Task: estimate the r²SCAN result for Zn₂GaAl (#123).
Answer: imaginary part of the interband dielectric function at 0.5 eV 83, imaginary part of the interband dielectric function at 0.75 eV 32, imaginary part of the interband dielectric function at 1 eV 26, imaginary part of the interband dielectric function at 1.25 eV 19, imaginary part of the interband dielectric function at 1.5 eV 19 and imaginary part of the interband dielectric function at 2 eV 36

Q: What does r2SCAN+U give for CuFeP2O7 (P1)?
A: The elastic stiffness constant C24 is -8.9 GPa, the elastic stiffness constant C25 is 7.8 GPa, the elastic stiffness constant C26 is 39.3 GPa, the elastic stiffness constant C34 is -3.1 GPa, the elastic stiffness constant C35 is 38.1 GPa and the elastic stiffness constant C36 is 19.6 GPa.

Task: estimate the r²SCAN result for SrPd₂SiAs (#107) (remark: metallic, and in good metals electrons carry most of the heat).
Answer: Wiedemann–Franz electronic thermal conductivity at room temperature 27 W/m·K, bulk-to-shear modulus ratio 2.25, compressional wave velocity 4.74 km/s, sound velocity v_T (shear mode) 2.51 km/s, average sound velocity 2.80 km/s, Debye temperature 313 K and lower limit of lattice thermal conductivity 0.76 W/m·K

Q: What does r2SCAN+rVV10 give for MgHgSe₂ (#156)?
A: The m_e* (∥ ab) is 0.10 m0 and the electron mass parallel to the c-axis is 0.083 m0.

Task: estimate the r2SCAN+rVV10 result for CsPaPt₂Sb₂ (#164).
Answer: atomic volume 28.7 Å^3/atom

Task: estimate the r²SCAN result for VMo₂S₄ (#12).
Answer: incompressibility 98 GPa

Task: estimate the r2SCAN+rVV10 result for SrBi₂Ta₂O₉ (#36).
Answer: Bi quadrupolar coupling magnitude 454 MHz, highest Bi NQR frequency 74.8 MHz, V_zz(Ta) 5.50 ×10²¹ V/m², η_Q(Ta) 0.87, Ta quadrupolar coupling magnitude 421 MHz and highest Ta NQR frequency 83.0 MHz

Q: What does r²SCAN give for YCoCuSi₂ (#119)?
A: The wavelength at the reflectance minimum is 500 nm and the reflectance at the dip minimum is 40 %.

Task: estimate the r2SCAN+rVV10 result for C₉H₁₁ClCuN₆ (#31).
Answer: electron density-of-states effective mass 20 m0, electron effective density of states (Nc) at room temperature 2.3e+21 per cm³, energy offset of the next same-spin conduction band 0.00 eV, effective mass of a hole (m*_h) 5.4 m0, density-of-states mass m_d* for holes 9.0 m0 and effective density of states for holes at room temperature 6.8e+20 per cm³

Task: estimate the r²SCAN result for La₃Pt₄As₂ (#12).
Answer: La 5d contribution to N(E_F) in states per eV per La atom 0.31, La 4f contribution to N(E_F) in states per eV per La atom 0.062, Pt 5d contribution to N(E_F) in states per eV per Pt atom 0.23, As 4s contribution to N(E_F) in states per eV per As atom 0.027 and As 4p contribution to N(E_F) in states per eV per As atom 0.25

Task: estimate the HSE06 result for scheelite-type LiYMo₂O₈ (#82).
Answer: calculated E_g^dir 4.62 eV and calculated band gap with SOC 4.61 eV

Task: estimate the r2SCAN+U result for MgNi₂O₄ (#88).
Answer: rigidity modulus 65.3 GPa, modulus of elasticity 174 GPa, negative ratio of transverse to axial strain 0.34, mass per unit volume 4.92 g/cc, incompressibility K 177 GPa and universal elastic anisotropy index 1.3

Q: What does r²SCAN give for Mn4Ni15Ga (P4/mmm)?
A: The ρλ product along the least favorable axis is 16.0 ×10⁻¹⁶ Ω m² and the current spin polarisation P is 52 %.

Q: What does r²SCAN give for RbHgF₄ (#15)?
A: The b-axis hole effective mass is 11 m0 and the c-axis hole mass m_h,c is 11 m0.

Task: estimate the r²SCAN result for Sr₂NiZn₃Ge₄ (#115).
Answer: wavelength at the reflectance minimum 560 nm and reflectance at the dip minimum 45 %

Task: estimate the r2SCAN+rVV10 result for CrTe₂I (#12).
Answer: electron effective mass along [010] 0.63 m0, electron effective mass in a direction tilted 15 degrees from the a axis 1.2 m0 and electron mass 15° off the ab-plane normal 3.9 m0

Q: What does r²SCAN give for K₂W₃O₉(TeO₃) (#14)?
A: The mean Bader effective charge Q_B of K is 0.90 e, the mean Bader effective charge Q_B of W is 3.13 e, the mean Bader effective charge Q_B of Te is 2.42 e and the mean Bader effective charge Q_B of O is -1.14 e.

Task: estimate the r²SCAN result for MoPt2Ag (P4/mmm).
Answer: ⟨V_Bader⟩(Mo) 12.4 Å3, ⟨V_Bader⟩(Pt) 17.5 Å3 and ⟨V_Bader⟩(Ag) 15.2 Å3

Q: What does r2SCAN with spin–orbit coupling give for C₁₄H₁₆O₃S (#2)?
A: The spin splitting ΔE_VB is 0.00 meV, the coefficient α of the SOC-induced valence-band spin splitting is 0.00 eV Å, the conduction-band spin splitting Δ_c is 0.00 meV and the linear spin-splitting coefficient of the conduction band is 0.00 eV Å.

Task: estimate the r²SCAN result for ScPdPt (Cmcm).
Answer: optical absorption per unit volume of a small spherical particle in water between 400 and 700 nm 15 μm²/μm³ and optical absorption per unit volume of a small spherical particle in water between 700 and 1350 nm 6.0 μm²/μm³

Task: estimate the r2SCAN+rVV10 result for BaSr₂Ge₃S₉ (#2).
Answer: elastic stiffness constant C11 50.0 GPa, elastic stiffness constant C12 13.1 GPa, elastic stiffness constant C13 14.9 GPa, elastic stiffness constant C22 65.5 GPa, elastic stiffness constant C23 18.0 GPa and elastic stiffness constant C33 66.4 GPa

Q: What does r²SCAN give for the 121Sb Mössbauer spectrum of Sc5SbSe4 (Immm)?
A: The Sb isomer shift relative to InSb is 1.61 mm/s, the nuclear quadrupole coupling constant of antimony is 1.71 mm/s, the V_zz(Sb) is -3.90 ×10²¹ V/m² and the η_Q(Sb) is 0.27.

Q: What does r2SCAN+rVV10 give for La₂In₃Bi₃ (#47)?
A: The reflectivity for light of wavelength 450 nm is 60 %, the reflectivity for light of wavelength 550 nm is 64 %, the reflectivity for light of wavelength 633 nm is 69 % and the reflectivity for light of wavelength 650 nm is 69 %.

Task: estimate the r²SCAN result for Ti₅Pt₆Al (#65).
Answer: Ti 3d contribution to N(E_F) in states per eV per Ti atom 0.87, Pt 5d contribution to N(E_F) in states per eV per Pt atom 0.23 and Al 3p contribution to N(E_F) in states per eV per Al atom 0.15